ZnTiN2 (space group Pna21), (010) surface, 16.2 Å film
functional: DFT-HSE06
γ_surf: 1.72 J m⁻²

W15Pd (space group R-3m, no. 166), close pair
functional: DFT-HSE06
remark: doubtful: it includes the strain energy of another functional's geometry
pair interaction energy (negative = attractive): -0.637 eV

Ba2SiO2S2 (space group P2_1/m, no. 11)
functional: r²SCAN+D4
electron effective mass m*: 0.67 m_0

SrLi2AsH (space group Cmcm, no. 63)
functional: PET-OMat-S (machine-learned potential)
remark: without LO-TO splitting
highest-frequency Γ mode without LO–TO splitting: 1048 cm-1

AlAu8 (space group I4/mmm, no. 139)
functional: DFT-r2SCAN
ΔEf: -0.09 eV per atom

Nb2W2Mo (space group Fmm2), (110) surface, 5.2 Å film
functional: DFT-PBEsol
WF: 4.11 eV

Ag2In4AsPTe4 (space group C222)
functional: DFT-PBEsol
remark: doubtful: it relaxed to a cell whose proportions differ from the given one's by over 8%
ΔEf: -0.20 eV per atom

CrY3BeS7 (space group P6_3, no. 173), substitutional P impurity at the S site (site 2 of 3), 1 in 14
functional: DFT-PBEsol
remark: not the ground state; doubtful: the moment doesn't fit the electron count, so bands are partly filled on this k-mesh
net spin magnetisation per cell: 4.506 μB
largest local spin magnetic moment μ_spin: 2.126 μB

PdTe2 (space group P-3m1, no. 164), substitutional Cl impurity at the Te site, 1 in 36
functional: vdW-DF3-opt1
N(E) within ~0.4 eV of EF: 0.501 states/eV per atom

ZrHfAsP (space group P6_3mc, no. 186), substitutional Na impurity at the Zr site, 1 in 8
functional: DFT-r2SCAN
N(E) within ~0.4 eV of EF: 0.325 states/eV per atom

ordered Hf0.75Zr0.25O2 (space group Pm, no. 6), substitutional P impurity at the O site (site 2 of 8), 1 in 16
functional: DFT-PBEsol
net spin magnetisation per cell: 1 μB
largest local spin magnetic moment μ_spin: 0.379 μB

Ag3PtNiY3 (space group P-62c, no. 190)
functional: WC
N(E) within ~0.4 eV of EF: 0.617 states/eV per atom

Mg3N2(11-20) surface (space group R-3c, no. 167), 8.1 Å film
functional: r²SCAN+D3(BJ)
ionization potential: 2.91 eV

inverse Heusler GaNiFe2, neutral Ga on the Fe site (next to 4 Fe and 4 Ni), 32-atom cell
functional: PBEsol+DMFT
largest lasting magnetic moment of any d shell in the paramagnetic regime: 2.374 μB
maximum instantaneous local moment of a d shell: 2.639 μB

NbWSi2C4 (space group P3m1)
functional: PET-OMat-S (machine-learned potential)
remark: without LO-TO splitting
highest-frequency Γ mode without LO–TO splitting: 772 cm-1

Ga2In4PAs5 (space group C2, no. 5), neutral vacant Ga site, 36-atom cell
functional: DFT-HSE06
calculated maximum bandgap in the neighbourhood of the Fermi energy: 0.531 eV
calculated gap between the highest occupied and lowest unoccupied levels: 0.000 eV